Calculated properties

compound & case & functional & remark & result \\
\hline
amorphous Ga-Zn oxide (Ga:Zn = 1:1) & Zn atom (bonded to 3 O and 1 H; to 4 O without the defect; 1.67 Å from the defect) at an O vacancy holding one H (charge +1; as H on metal; the missing O was bonded to 1 Ga and 2 Zn; nearest metals Zn at 1.7 Å, Zn at 2.0 Å, Ga at 2.9 Å, Ga at 3.0 Å and Ga at 3.4 Å) & HSE06 on r²SCAN geometries & such values missed their lab check; a learned potential made the glass & quadrupole coupling C_Q of ⁶⁷Zn 26.7 MHz \\
non-crystalline In-Zn oxide of metal composition In:Zn = 2:1 & Zn atom (bonded to 4 O; 2.98 Å from the defect) at interstitial H (charge +1; as a hydroxyl; nearest metals Zn at 2.4 Å, Zn at 2.5 Å, In at 2.6 Å, Zn at 2.6 Å and Zn at 3.0 Å) & r²SCAN & such values missed their lab check; a learned potential made the glass; the sign means little, as η is near 1 & quadrupole coupling C_Q of ⁶⁷Zn 18.0 MHz; field-gradient asymmetry η 1 \\
non-crystalline In-Zn oxide of metal composition In:Zn = 1:5 & Zn atom (bonded to 4 O at 1.96 to 1.99 Å), defect-free, quenched sample 5 & r²SCAN & such values missed their lab check; a learned potential made the glass & quadrupole coupling C_Q of ⁶⁷Zn 25.5 MHz; field-gradient asymmetry η 0.27 \\
non-crystalline In-Zn oxide of metal composition In:Zn = 1:2 & Zn atom (bonded to 4 O; 3.77 Å from the defect) at interstitial H (charge -1; as H on metal; nearest metals Zn at 1.6 Å, In at 2.2 Å, Zn at 2.4 Å, In at 3.1 Å and Zn at 3.1 Å) & r²SCAN & such values missed their lab check; a learned potential made the glass; usually not the lowest form at this charge; the sign means little, as η is near 1 & quadrupole coupling C_Q of ⁶⁷Zn 9.0 MHz; field-gradient asymmetry η 0.97 \\
non-crystalline Ga-Zn oxide of metal composition Ga:Zn = 1:5 & Zn atom (bonded to 4 O at 1.93 to 2.02 Å), defect-free, quenched sample 7 & r²SCAN & such values missed their lab check; a learned potential made the glass; the sign means little, as η is near 1 & quadrupole coupling C_Q of ⁶⁷Zn -16.9 MHz; field-gradient asymmetry η 0.98 \\
amorphous In-Ga-Zn oxide (In:Ga:Zn = 5:1:6) & Zn atom (bonded to 3 O; to 4 O without the defect; 2.68 Å from the defect) at an O vacancy (charge 0; the missing O was bonded to 1 In and 3 Zn; nearest metals In at 1.8 Å, Zn at 1.9 Å, Zn at 2.1 Å, Zn at 2.7 Å and Zn at 3.7 Å) & LAK on r²SCAN geometries & such values missed their lab check; a learned potential made the glass & quadrupole coupling C_Q of ⁶⁷Zn 55.1 MHz \\
non-crystalline In-Zn oxide of metal composition In:Zn = 1:3 & Zn atom (bonded to 5 O; 2.50 Å from the defect) at interstitial H (charge -1; as a hydroxyl; nearest metals Zn at 2.3 Å, Zn at 2.4 Å, Zn at 2.5 Å, Zn at 2.5 Å and Zn at 2.5 Å) & r²SCAN & such values missed their lab check; a learned potential made the glass; it may ionize in a larger cell; metals trap two of the electrons, and in HSE06 such forms are almost never as stable as charge +1 & quadrupole coupling C_Q of ⁶⁷Zn 19.3 MHz; field-gradient asymmetry η 0.35 \\
amorphous Ga-Zn oxide (Ga:Zn = 5:1) & Zn atom (bonded to 4 O; 3.72 Å from the defect) at an O vacancy holding two H (charge +2; as one H on metal and a hydroxyl; the missing O was bonded to 3 Ga; nearest metals Ga at 1.8 Å, Ga at 2.0 Å, Ga at 2.2 Å, Ga at 3.1 Å and Zn at 3.6 Å) & LAK on r²SCAN geometries & such values missed their lab check; a learned potential made the glass & quadrupole coupling C_Q of ⁶⁷Zn 35.4 MHz \\
amorphous oxide with a metal composition of In:Ga:Zn = 1:3:6 & Zn atom (bonded to 4 O; 3.86 Å from the defect) at an O vacancy holding one H (charge -1; as H on metal; the missing O was bonded to 2 Ga and 2 Zn; nearest metals Zn at 1.8 Å, Zn at 2.2 Å, Ga at 2.7 Å, Ga at 3.1 Å and Ga at 3.4 Å) & LAK on r²SCAN geometries & such values missed their lab check; a learned potential made the glass; it may ionize in a larger cell; metals trap two of the electrons, and in HSE06 such forms are almost never as stable as charge +1 & quadrupole coupling C_Q of ⁶⁷Zn -27.3 MHz \\
non-crystalline Ga-Zn oxide of metal composition Ga:Zn = 1:2 & Zn atom (bonded to 4 O; 3.91 Å from the defect) at interstitial H (charge +1; as a hydroxyl; nearest metals Ga at 2.3 Å, Zn at 2.4 Å, Ga at 2.4 Å, Ga at 2.6 Å and Zn at 2.7 Å) & r²SCAN & such values missed their lab check; a learned potential made the glass & quadrupole coupling C_Q of ⁶⁷Zn 42.8 MHz; field-gradient asymmetry η 0.44 \\
low-density a-InGaZnO4 (ρ = 5.53 g/cm³) & Zn atom (bonded to 4 O; 3.36 Å from the defect) at an O vacancy holding one H (charge -1; as H on metal; the missing O was bonded to 1 Ga and 2 Zn; nearest metals Zn at 1.2 Å, Zn at 1.8 Å, Ga at 1.9 Å, Zn at 3.3 Å and Ga at 3.8 Å) & HSE06 on r²SCAN geometries & such values missed their lab check; a learned potential made the glass; it may ionize in a larger cell; metals trap two of the electrons, and in HSE06 such forms are almost never as stable as charge +1; the sign means little, as η is near 1 & quadrupole coupling C_Q of ⁶⁷Zn -17.2 MHz \\
amorphous oxide with a metal composition of In:Ga:Zn = 1:1:4 & Zn atom (with a share of the trapped electrons; neighbours O at 2.00, 2.07, 2.14 and 2.25 Å; nearest metal In at 2.65 Å; 2.74 Å from the defect) at interstitial H (charge -1; as a hydroxyl; nearest metals Ga at 2.4 Å, Ga at 2.6 Å, Ga at 2.6 Å, Zn at 2.7 Å and Zn at 2.8 Å) & LAK on r²SCAN geometries & such values missed their lab check; a learned potential made the glass; it may ionize in a larger cell; metals trap two of the electrons, and in HSE06 such forms are almost never as stable as charge +1; includes a lasting rearrangement of the glass & quadrupole coupling C_Q of ⁶⁷Zn -11.9 MHz; field-gradient asymmetry η 0.68 \\
amorphous In-Ga-Zn oxide (In:Ga:Zn = 2:1:1) & Zn atom (bonded to 4 O; 2.59 Å from the defect) at interstitial H (charge +1; as a hydroxyl; nearest metals Zn at 2.6 Å, In at 2.7 Å, In at 3.0 Å, In at 3.0 Å and In at 3.0 Å) & r²SCAN & such values missed their lab check; a learned potential made the glass; includes a lasting rearrangement of the glass; the sign means little, as η is near 1 & quadrupole coupling C_Q of ⁶⁷Zn -16.6 MHz; field-gradient asymmetry η 0.95 \\
amorphous In-Zn oxide (In:Zn = 1:1) & Zn atom (neighbours O at 2.01, 2.01 and 2.04 Å; H at 1.68 Å; nearest metal Zn at 2.79 Å; 1.68 Å from the defect) at an O vacancy holding one H (charge +1; as H on metal; the missing O was bonded to 2 In and 2 Zn; nearest metals Zn at 1.9 Å, In at 2.1 Å, Zn at 2.6 Å, In at 3.0 Å and In at 3.6 Å) & HSE06 on r²SCAN geometries & such values missed their lab check; a learned potential made the glass & quadrupole coupling C_Q of ⁶⁷Zn -12.1 MHz; field-gradient asymmetry η 0.59 \\
amorphous oxide with a metal composition of In:Ga:Zn = 2:1:3 & Zn atom (bonded to 4 O; to 3 O without the defect; 3.27 Å from the defect) at interstitial H (charge -1; as a hydroxyl; nearest metals Zn at 2.2 Å, In at 2.4 Å, In at 2.6 Å, Zn at 2.7 Å and Zn at 2.8 Å) & r²SCAN & such values missed their lab check; a learned potential made the glass; it may ionize in a larger cell; metals trap two of the electrons, and in HSE06 such forms are almost never as stable as charge +1 & quadrupole coupling C_Q of ⁶⁷Zn 29.9 MHz; field-gradient asymmetry η 0.42 \\
amorphous In-Ga-Zn oxide (In:Ga:Zn = 1:3:2) & Zn atom (bonded to 4 O and 1 H; to 5 O without the defect; 2.11 Å from the defect) at an O vacancy with one H 2.5 Å away (charge -1; as H on metal; the missing O was bonded to 2 In, 1 Ga and 1 Zn; the metals nearest to the vacant site are In at 1.8 Å, In at 1.9 Å, Ga at 2.3 Å, Zn at 2.5 Å and Zn at 3.7 Å) & r²SCAN & such values missed their lab check; a learned potential made the glass; metals trap two of the electrons, and in HSE06 such forms are almost never as stable as charge +1 & quadrupole coupling C_Q of ⁶⁷Zn 11.7 MHz; field-gradient asymmetry η 0.81 \\
amorphous oxide with a metal composition of In:Ga:Zn = 2:1:2 & Zn atom (bonded to 4 O; 3.10 Å from the defect) at interstitial H (charge -1; as H on metal; nearest metals Ga at 1.7 Å, In at 1.8 Å, Zn at 3.0 Å, In at 3.0 Å and Zn at 3.1 Å) & r²SCAN & such values missed their lab check; a learned potential made the glass; usually not the lowest form at this charge; includes a lasting rearrangement of the glass & quadrupole coupling C_Q of ⁶⁷Zn 20.9 MHz; field-gradient asymmetry η 0.49 \\
non-crystalline Ga-Zn oxide of metal composition Ga:Zn = 2:1 & Zn atom (with a share of the trapped electrons; neighbours O at 1.92 and 2.06 Å; nearest metal Zn at 2.42 Å; 1.62 Å from the defect) at an O vacancy (charge 0; the missing O was bonded to 2 Ga and 2 Zn; nearest metals Zn at 1.6 Å, Zn at 1.6 Å, Ga at 1.9 Å, Ga at 2.5 Å and Ga at 3.5 Å) & HSE06 on r²SCAN geometries & such values missed their lab check; a learned potential made the glass & quadrupole coupling C_Q of ⁶⁷Zn 42.6 MHz; field-gradient asymmetry η 0.57 \\